Simulation summary

MoOCl$_4$_ad on the Si-terminated (112) facet of tetragonal MoSi$_2$ in the presence of 16.9 preadsorbed silicon atoms per nm² (A = 1.24 nm²) was studied in rev-vdW-DF2 (remark: the surface itself rearranges; the layer rearranges into a lower form than its reference; the layer has a lower arrangement that the search missed), where its Bader charge on the adsorbate (net) equals -2.56 e, its adsorbate-induced work function change equals 0.90 eV and its maximum harmonic vibrational wavenumber of the adsorbate equals 540 cm^-1.

Within rev-vdW-DF2, atomic I adsorbed on Al-terminated γ-TiAl(110) precovered with 7.3 I per nm² (A = 1.37 nm²) (remark: the surface itself rearranges; the layer has a lower arrangement that the search missed; the search may have missed a lower arrangement of the layer; may include a further rebuilding of the surface) is found to have a Bader charge on the adsorbate (net) of -0.68 e, an adsorbate-induced work function change of -0.34 eV and a maximum harmonic vibrational wavenumber of the adsorbate of 116 cm^-1.

Cl$_2$ on amorphous HfO$_2$ with fluorine at 6.7 per nm² (0.84 intact molecules per nm²) was studied in r2SCAN+rVV10 (remark: one small patch, and a learned potential made the glass; the surface is metastable, as it has a lower form), where its Bader charge on the adsorbate (net, positive for electron loss) equals -0.04 e and its ΔE$_{vac}$ on adsorption equals -0.11 eV.

Al(CH3)2Cl adsorbed on Al-terminated RuAl(100) precovered with 1.9 dmbd per nm² (1.61 nm² cell, dmbd: 2,3-dimethylbutadiene) was studied in rev-vdW-DF2, where its Bader charge on the adsorbate (net) equals -0.37 e, its adsorbate-induced work function change equals 0.15 eV and its maximum harmonic vibrational wavenumber of the adsorbate equals 3032 cm^-1.

SiH$_2$I$_2$(ads) on Mo$_3$Si(110) (Si-term., 3.7 PF$_3$/nm² preadsorbed) (A = 1.35 nm²) was studied in rev-vdW-DF2 (remark: the layer rearranges into a higher form than its reference, and a lower one may exist), where its Bader charge on the adsorbate (net) equals -0.31 e, its adsorbate-induced work function change equals -0.27 eV and its maximum harmonic vibrational wavenumber of the adsorbate equals 2079 cm^-1.

AsH3 adsorbed on hydroxylated hexagonal La2O3(0001), with 10.0 OH per nm² (coverage 0.83 per nm², intact) was studied in r2SCAN+rVV10 (remark: one of several forms of this termination; the surface is metastable, as it has a lower form; a bond of the surface opens), where its Bader charge on the adsorbate (net, positive for electron loss) equals 0.00 e and its ΔE$_{vac}$ on adsorption equals 0.20 eV.

Within rev-vdW-DF2, Ta(NH3)Cp(CO)4 adsorbed on N-terminated ε-TaN(10-11) is found to have a Bader charge on the adsorbate (net) of -3.12 e, a work function change upon adsorption at one adsorbate per 1.96 nm² of 0.24 eV and a maximum harmonic vibrational wavenumber of the adsorbate of 3450 cm^-1.

Within rev-vdW-DF2, SiH$_4$ on Ni/Si-terminated NiSi(111) with 1.3 iPr-amd nm⁻² preadsorbed (1.54 nm² cell, iPr-amd: N,N'-diisopropylacetamidinate) (remark: an adsorbed state may be short-lived) is found to have a Bader charge on the adsorbate (net) of -0.03 e, an adsorbate-induced work function change of 0.07 eV and a maximum harmonic vibrational wavenumber of the adsorbate of 2176 cm^-1.

Within rev-vdW-DF2, atomic O adsorbed on Si-terminated tetragonal WSi2(112) precovered with 9.6 O per nm² (1.24 nm² cell) (remark: the surface itself rearranges; the layer rearranges into a lower form than its reference; the layer has a lower arrangement that the search missed; the search may have missed a lower arrangement of the layer; may include a further rebuilding of the surface) is found to have a Bader charge on the adsorbate (net) of -1.56 e, an adsorbate-induced work function change of 0.07 eV and a maximum harmonic vibrational wavenumber of the adsorbate of 610 cm^-1.

CF adsorbed on Si(100)-(2×1) with one OH and one H per dimer, all OH on the same side of the row (0.85 intact molecules per nm²) was studied in r2SCAN+rVV10 (remark: the surface is metastable, as it has a lower form; at best metastable, as a reacted form is lower in r2SCAN+rVV10), where its Bader charge on the adsorbate (net, positive for electron loss) equals -1.17 e, its ΔE$_{vac}$ on adsorption equals 0.33 eV and its adsorbate spin magnetic moment from Hirshfeld partitioning (absolute value) equals 0.67 Bohr magnetons.

Si$_3$H$_8$ on O-precovered (12.3 O/nm²) Ru/Si-terminated CsCl-type RuSi(110) (A = 0.97 nm²) was studied in rev-vdW-DF2 (remark: the surface itself rearranges; the layer rearranges into a lower form than its reference; an adsorbed state may be short-lived; it may split as it lands; the layer has a lower arrangement that the search missed; the search may have missed a lower arrangement of the layer; may include a further rebuilding of the surface), where its Bader charge on the adsorbate (net) equals 0.13 e, its adsorbate-induced work function change equals -0.58 eV and its maximum harmonic vibrational wavenumber of the adsorbate equals 2196 cm^-1.

Within rev-vdW-DF2, NH$_3$ on chd-precovered Ru(10$\bar{1}$5) (1.2 chd/nm²) (1.69 nm² cell, chd: 1,3-cyclohexadiene) is found to have a Bader charge on the adsorbate (net) of 0.12 e, an adsorbate-induced work function change of -0.40 eV and a maximum harmonic vibrational wavenumber of the adsorbate of 3433 cm^-1.

Within rev-vdW-DF2, BH$_3$ adsorbed on Ir(211) already carrying 12.8 F adatoms per square nanometre (A = 1.09 nm²) (remark: the layer rearranges into a higher form than its reference, and a lower one may exist) is found to have a Bader charge on the adsorbate (net) of 0.20 e, an adsorbate-induced work function change of 0.11 eV and a maximum harmonic vibrational wavenumber of the adsorbate of 1953 cm^-1.

Within rev-vdW-DF2, adsorbed SiH$_3$ on CoSi(100) (mixed Co/Si termination, CH$_3$ precoverage 6.8 nm⁻²) (A = 1.17 nm²) is found to have a Bader charge on the adsorbate (net) of 0.07 e, an adsorbate-induced work function change of 0.13 eV and a maximum harmonic vibrational wavenumber of the adsorbate of 2193 cm^-1.

Ti(CH3)2Cp2 adsorbed on Si-terminated C54-TiSi2(111) precovered with 7.7 CH3 per nm² (A = 1.82 nm²) was studied in rev-vdW-DF2 (remark: the surface itself rearranges), where its Bader charge on the adsorbate (net) equals -0.01 e, its adsorbate-induced work function change equals 0.08 eV and its maximum harmonic vibrational wavenumber of the adsorbate equals 3168 cm^-1.

ScBr2 adsorbed on Sc/Si-terminated ScSi(010) (axes c < a < b) was studied in rev-vdW-DF2, where its Bader charge on the adsorbate (net) equals -0.40 e, its work function change upon adsorption at one adsorbate per 1.16 nm² equals 0.63 eV and its maximum harmonic vibrational wavenumber of the adsorbate equals 278 cm^-1.